polar orthorhombic (Pca21) HfO2 with Sn on 25% of the cation sites, cell and ions relaxed to zero stress, single Hf24Sn8O64 SQS cell, single-domain state, 1 along the long axis, 3 along P measured from the fluorite phase by DFT (LDA) (remark: not checked against measurements) => piezo coefficient d33 -3.9 pm/V, piezo coefficient d31 -7.9 pm/V, piezo coefficient d32 -0.6 pm/V, piezo coefficient d15 -5.5 pm/V, piezo coefficient d24 4.1 pm/V, d33,f (clamped film, along c) -5.67 pm/V
wurtzite-structure GaN containing 12.5 at.% beryllium and 12.5 at.% silicon relative to total cations, stress-free, Ga36Be6Si6N48 SQS supercell, one configuration, monodomain by DFT-PBEsol (remark: the same calculation in r2SCAN+rVV10 missed its lab check) => piezo coefficient d33 2.1 pm/V, piezo coefficient d31 -1.2 pm/V, piezo coefficient d15 -2.6 pm/V, d33,f (clamped film, along c) 1.52 pm/V
wurtzite-structure GaN containing 4.17 at.% strontium and 4.17 at.% tin relative to total cations, stress-free, Ga44Sr2Sn2N48 SQS supercell, one configuration, monodomain by DFT-r2SCAN (remark: the same calculation in r2SCAN+rVV10 missed its lab check) => piezo coefficient d33 3.1 pm/V, piezo coefficient d31 -1.6 pm/V, piezo coefficient d15 -3.5 pm/V, d33,f (clamped film, along c) 2.22 pm/V
wurtzite-structure AlN containing 8.33 at.% lithium and 16.7 at.% titanium relative to total cations, stress-free, Al36Ti8Li4N48 SQS supercell, one configuration, monodomain by DFT-r2SCAN (remark: the same calculation in r2SCAN+rVV10 missed its lab check) => piezo coefficient d33 10.3 pm/V, piezo coefficient d31 -3.6 pm/V, piezo coefficient d15 -2.0 pm/V, d33,f (clamped film, along c) 7.22 pm/V
polar orthorhombic (Pca21) ZrO2 with Mn on 3.12% of the cation sites and compensating vacancies on 1.56% of the O sites, stress-free, one quasi-random Zr31MnO63 cell, single domain, axis 1 the long one and 3 along the polarization as counted from fluorite by r²SCAN+rVV10 (remark: not checked against measurements) => piezo coefficient d33 -2.2 pm/V, piezo coefficient d31 -2.1 pm/V, piezo coefficient d32 -3.4 pm/V, piezo coefficient d15 -2.8 pm/V, piezo coefficient d24 8.6 pm/V, d33,f (clamped film, along c) -3.99 pm/V
polar orthorhombic (Pca21) ZrO2 with Al on 6.25% of the cation sites, Y on 6.25% of the cation sites and compensating vacancies on 3.12% of the O sites, stress-free, one quasi-random Zr28Al2Y2O62 cell, single domain, axis 1 the long one and 3 along the polarization as counted from fluorite by r²SCAN+rVV10 (remark: not checked against measurements; a more distorted form of the stress-free polar phase is lower) => piezo coefficient d33 -4.4 pm/V, piezo coefficient d31 -3.4 pm/V, piezo coefficient d32 -1.9 pm/V, piezo coefficient d15 -3.9 pm/V, piezo coefficient d24 10.4 pm/V, d33,f (clamped film, along c) -5.88 pm/V
polar orthorhombic (Pca21) HfO2 with Ni on 3.12% of the cation sites and compensating vacancies on 1.56% of the O sites, cell and ions relaxed to zero stress, single Hf31NiO63 SQS cell, single-domain state, 1 along the long axis, 3 along P measured from the fluorite phase by r²SCAN+rVV10 (remark: not checked against measurements) => piezo coefficient d33 -1.8 pm/V, piezo coefficient d31 -2.4 pm/V, piezo coefficient d32 -1.9 pm/V, piezo coefficient d15 -2.5 pm/V, piezo coefficient d24 6.4 pm/V, d33,f (clamped film, along c) -3.18 pm/V
wurtzite AlN with Si on 8.33% of the cation sites and C on 8.33% of the anion sites, stress-free, one quasi-random Al44Si4C4N44 cell, single domain by DFT-r2SCAN (remark: the same calculation in r2SCAN+rVV10 missed its lab check) => piezo coefficient d33 5.0 pm/V, piezo coefficient d31 -2.0 pm/V, piezo coefficient d15 -2.2 pm/V, d33,f (clamped film, along c) 3.89 pm/V
wurtzite-structure AlN containing 8.33 at.% lithium and 16.7 at.% hafnium relative to total cations, stress-free, Al36Hf8Li4N48 SQS supercell, one configuration, monodomain by DFT-PBEsol (remark: the same calculation in r2SCAN+rVV10 missed its lab check) => piezo coefficient d33 20.0 pm/V, piezo coefficient d31 -7.2 pm/V, piezo coefficient d15 -4.5 pm/V, d33,f (clamped film, along c) 11.90 pm/V
polar orthorhombic (Pca21) Hf0.75Zr0.25O2 with uncompensated vacancies on 6.25% of the O sites, stress-free, one quasi-random Hf24Zr8O60 cell, single domain, axis 1 the long one and 3 along the polarization as counted from fluorite by DFT-HSE06 (remark: not checked against measurements) => piezo coefficient d33 -3.1 pm/V, piezo coefficient d31 -2.4 pm/V, piezo coefficient d32 -1.6 pm/V, piezo coefficient d15 -2.0 pm/V, piezo coefficient d24 5.8 pm/V, d33,f (clamped film, along c) -4.35 pm/V
HfO2 in the polar orthorhombic Pca2_1 structure with Zr replacing 50% of the cations, the dopants filling adjacent (001) cation planes of the polar phase in turn, fully relaxed (zero stress), Hf16Zr16O64 supercell, single ferroelectric domain, Voigt axes 1 ∥ long lattice vector and 3 ∥ P counted from fluorite by r²SCAN+rVV10 (remark: not checked against measurements) => piezo coefficient d33 -2.3 pm/V, piezo coefficient d31 -2.4 pm/V, piezo coefficient d32 -2.4 pm/V, piezo coefficient d15 -2.5 pm/V, piezo coefficient d24 7.4 pm/V, d33,f (clamped film, along c) -3.86 pm/V
polar orthorhombic (Pca21) Hf0.5Zr0.5O2 with Bi on 12.5% of the cation sites and compensating vacancies on 3.12% of the O sites, cell and ions relaxed to zero stress, single Hf14Zr14Bi4O62 SQS cell, single-domain state, 1 along the long axis, 3 along P measured from the fluorite phase by DFT-r2SCAN (remark: not checked against measurements) => piezo coefficient d33 -2.6 pm/V, piezo coefficient d31 -6.0 pm/V, piezo coefficient d32 -3.0 pm/V, piezo coefficient d15 -10.4 pm/V, piezo coefficient d24 8.0 pm/V, d33,f (clamped film, along c) -5.14 pm/V